CuInP2S6-type monolayer of CuGaP2Se6 at the transition state of uniform polarization reversal, the polar form is taken with its dipole pointing up, doped by two symmetric gates, carriers at 300 K, atoms held fixed by LDA (remark: not checked against measurements) -> electronic free energy relative to its polar form with 10×10¹³ holes per cm² -60.59 meV per 10-atom cell, electronic free energy relative to its polar form with 3×10¹³ holes per cm² -4.15 meV per 10-atom cell, electronic free energy relative to its polar form with 1×10¹³ holes per cm² 13.57 meV per 10-atom cell, electronic free energy relative to its polar form with no carriers 22.49 meV per 10-atom cell, electronic free energy relative to its polar form with 1×10¹³ electrons per cm² 23.91 meV per 10-atom cell, electronic free energy relative to its polar form with 3×10¹³ electrons per cm² 22.76 meV per 10-atom cell
amorphous SiO2 with a surface OH density of 4.1 nm⁻², band of the bend of OH bonded to Si (mixed with the twist of CH2 bonded to C and N; the highest in wavenumber of 3 such; one mode per cell) at the reacting site after the step O-H* + SiMe3(NC4H8) → O-SiMe2(NC4H8)* + CH4, 1.5 nm² cell by rev-vdW-DF2 (remark: not checked against measurements; one small patch, and a learned potential made the glass; the product may have lower forms) -> infrared intensity (per cell, field normal to the surface) 24 km/mol
bixbyite In2O3, Ir dopant on an In site, S6-symmetric In site, charge +1, 1 unpaired electron by r2SCAN -> distance from Ir to O (the 4 nearest O) 2.02 Å, stretching force constant between Ir and O (the 4 nearest O) 8.7 eV/Å², distance from Ir to O (the 5th to 6th nearest O) 2.08 Å, stretching force constant between Ir and O (the 5th to 6th nearest O) 8.1 eV/Å²
one Zr atom on free-standing monolayer 1H-MoS2 with Re in place of one Mo by RPBE on r2SCAN+rVV10 geometries (remark: the same calculation in r2SCAN+rVV10 missed its lab check; a lower state that displaces an atom of the sheet isn't counted) -> binding energy (at its deepest site, against the free atom, positive if bound) 3.16 eV, energy relative to an adatom on the pristine sheet (at its deepest site) -0.64 eV
the gas-phase dissociation MnCp(CO)(NCMe) → MnCp(NCMe) + CO, NCMe: acetonitrile by ωB97M-V//ωB97X-D3(BJ) (remark: not checked against measurements; a ground state's spin is unsure) -> bond dissociation energy at 0 K 0.16 eV
an N dangling bond (backed by two Ga and one Al) near the interface of Si3N4 on the polar faces of Al0.25Ga0.75N, 0.8 Å into the Al0.25Ga0.75N from interface 2, the N face, (000-1), of Al0.25Ga0.75N against Si3N4, total charge 0, reaction: N• + H2 → N-H + H by RPBE (remark: one path at one site in one model; not checked against measurements) -> reaction energy from separated reactants to separated products -0.03 eV
Hf1 O2 (space group Pca2_1, No. 29), complex formed by a Sr dopant on a Hf site and a Ta dopant on a Hf site, charge 0, spin 1/2, about C1 symmetry, nucleus: O with 1 O at 2.08 Å and 4 Hf at 2.19 to 2.31 Å, 2.08 Å from the atom with the most spin by r2SCAN on HSE06 geometries (remark: this charge is never the stable one; the electron may be partly the host's own; in a test radical the isotropic part was over 25% off the all-electron value) -> isotropic ¹⁷O hyperfine coupling a -87.0 MHz, axial ¹⁷O hyperfine coupling b (A∥ = a + 2b) -57.8 MHz
SiCl4 at the Si-terminated (111) surface of CoSi2 precovered by 0.7 iPr-dad per nm², 1.49 nm² cell, iPr-dad: 1,4-diisopropyl-1,4-diazabutadiene by r2SCAN+rVV10//rev-vdW-DF2 (remark: the same calculation in rev-vdW-DF2 missed its lab check on clean surfaces; the clean surface's cell may differ in width) -> change in adsorption energy from the clean surface (positive if weaker) -0.11 eV